When the point defect W_Nb (site 1 of 3) in Ti-Nb compound TiNb7 (I4/mmm) (1 in every 28 substituted) is calculated with r2SCAN, the substitutional energy is -0.1 eV. We ran PET-OMat-S (machine-learned potential) on the point defect Y_Hf (13-fold site) in Hf-Rh-Au compound Hf4RhAu (P4/mmm) (1 in every 16 substituted) and found that its substitutional energy is 0.8 eV. We ran r2SCAN on the point defect N_O (2-fold site) in CaGa2As2O7 (R32) (1 in every 21 substituted) and found that its substitutional energy is 4.7 eV. We ran PBEsol on substitutional B on the Zn site in AlGaZnS4 (I-4) (site fraction 1/5) and found that its substitutional energy is 3.2 eV.